DFT results

LDA run on Si₂Te₂I [#2], freestanding sheet, 4-layer finished: CBM depth below vacuum = 3.78 eV
r2SCAN run on (100)-oriented CdSn₄Te₅ surface [#79], 9.8 Å slab finished: CBM depth below vacuum = 3.97 eV
PBEsol+D3(BJ) run on SbSeCl [R-3m], sheet, 2 layers finished: CBM depth below vacuum = 4.64 eV
r2SCAN run on (11-20)-oriented K₄CdBi₂ surface [#166], 15.2 Å slab finished: CBM depth below vacuum = 2.64 eV